First-principles data

We ran BEEF-vdW on Ni6Fe4CoPt (P1) and found that its net spin moment is 1.39 Bohr magnetons per atom.

When a film with its surfaces parallel to the (0001) planes of CoPd (approx. thickness: 8 Å, orientation: {111} (parent cubic basis), substitution: Pt for outermost Pd) is calculated with DFT (r2SCAN), the net spin moment is 1.15 Bohr magnetons per atom.

When NbCo$_2$ (P6$_3$/mmc) is calculated with DFT (PBEsol), the net spin moment is 0.23 Bohr magnetons per atom.

When MnCoPdAu6 (Cm) is calculated with DFT (r2SCAN), the net spin moment is 0.74 Bohr magnetons per atom.

We ran WC on the (11-20) surface of RuCoNi2 (P-6m2) (5.1 Å film) and found that its net spin moment is 0.85 Bohr magnetons per atom.

We ran DFT (r2SCAN) on the (10-10) surface plane of WTi$_2$O$_6$ (P-31m) (12.9-Å-thick slab) and found that its net spin moment is 0.22 Bohr magnetons per atom.

When the (100) surface of Fe2Pt2Ni3 (C2/m) (4.1 Å film) is calculated with DFT (r2SCAN), the net spin moment is 1.38 Bohr magnetons per atom.

When a film with its surfaces parallel to the (100) planes of TiWCu (slab thickness of about 8 Å, indexed in the ordered cell, Cu atoms nearest the surface replaced with Ag) is calculated with DFT (PBEsol), the net spin moment is 0.06 Bohr magnetons per atom.

When the (001) surface plane of florenskyite (TiFeP) (6.7-Å-thick slab) is calculated with DFT (PBEsol), the net spin moment is 0.34 Bohr magnetons per atom.

We ran hybrid DFT (HSE06) on FeCu4S4 (I-42m) and found that its net spin moment is 0.44 Bohr magnetons per atom.

When VCo (Pm-3m) is calculated with hybrid DFT (HSE06), the net spin moment is 1.00 Bohr magnetons per atom.

We ran vdW-DF on a two-dimensional (2D) nanosheet of CoTeBr (Pmmn) (1 monolayer) and found that its net spin moment is 0.00 Bohr magnetons per atom.

When USn3 (Pm-3m) is calculated with DFT (LDA) (remark: not the ground state; doubtful), the net spin moment is 0.15 Bohr magnetons per atom.

When the (110) surface plane of rutile vanadium dioxide (12.8-Å-thick slab) is calculated with DFT (r2SCAN), the net spin moment is 0.33 Bohr magnetons per atom.

When the (110) surface plane of K$_2$Pd$_2$CoS$_4$ (Fmmm) (10.5-Å-thick slab) is calculated with DFT (PBEsol), the net spin moment is 0.22 Bohr magnetons per atom.

When Co$_3$RuNi$_4$Si$_4$ (Pm) is calculated with DFT (r2SCAN), the net spin moment is 0.33 Bohr magnetons per atom.

We ran DFT (PBEsol) on the (11-20) surface plane of TaVCrC$_2$ (R3m) (7.4-Å-thick slab) and found that its net spin moment is 0.17 Bohr magnetons per atom.

When MnCo$_8$ (I4/mmm) is calculated with vdW-DF2, the net spin moment is 1.71 Bohr magnetons per atom.

We ran DFT (PBEsol) on the (110) surface of CoNiCu3 (I4mm) (3.5 Å film) and found that its net spin moment is 0.49 Bohr magnetons per atom.

We ran DFT (PBEsol) on the (010) surface plane of M-dysprosium niobate (10.9-Å-thick slab) and found that its net spin moment is 0.83 Bohr magnetons per atom.

We ran HSE12s on the (001) surface of VGe2O6 (C2/c) (7.8 Å film) and found that its net spin moment is 0.11 Bohr magnetons per atom.

We ran r2SCAN+rVV10 on the (010) surface plane of La$_3$FeAu (C2/m) (7.7-Å-thick slab) and found that its net spin moment is 0.10 Bohr magnetons per atom.

When a film with its surfaces parallel to the (110) planes of CrTi$_2$Te$_4$ (slab thickness of about 7 Å, indexed in the ordered cell, Te atoms nearest the surface replaced with Se) is calculated with hybrid DFT (HSE06) (remark: doubtful), the net spin moment is 0.57 Bohr magnetons per atom.

When ScVAs$_2$O$_8$ (C2/m) is calculated with hybrid DFT (HSE06), the net spin moment is 0.17 Bohr magnetons per atom.

When a film with its surfaces parallel to the (100) planes of Mn$_3$Ga$_2$Al$_2$ (slab thickness of about 8 Å, indexed in the ordered cell, Al atoms nearest the surface replaced with Tl) is calculated with DFT (LDA), the net spin moment is 1.24 Bohr magnetons per atom.

When the (101) surface plane of Ti$_4$CoAg (P4/mmm) (11.3-Å-thick slab) is calculated with DFT (r2SCAN), the net spin moment is 0.28 Bohr magnetons per atom.

When the (001) surface plane of VTaO$_4$ (P2$_1$/c) (5.0-Å-thick slab) is calculated with hybrid DFT (HSE06), the net spin moment is 0.33 Bohr magnetons per atom.

We ran r2SCAN+rVV10 on the (001) surface plane of MnNi$_2$ (I4$_1$/amd) (10.8-Å-thick slab) and found that its net spin moment is 1.71 Bohr magnetons per atom.

When the (10-10) surface plane of U$_2$Ni$_3$Al (P6$_3$/mmc) (4.5-Å-thick slab) is calculated with DFT (LDA), the net spin moment is 0.62 Bohr magnetons per atom.

When Ir$_2$Ni$_{12}$CuAg (Cmmm) is calculated with DFT (PBEsol), the net spin moment is 0.44 Bohr magnetons per atom.

When Rb$_2$MnI$_6$ (Fm-3m) is calculated with AM05+U, the net spin moment is 0.40 Bohr magnetons per atom.

When the (010) surface plane of SrAgVTe$_3$ (P2$_1$/m) (4.2-Å-thick slab) is calculated with DFT (PBEsol), the net spin moment is 0.33 Bohr magnetons per atom.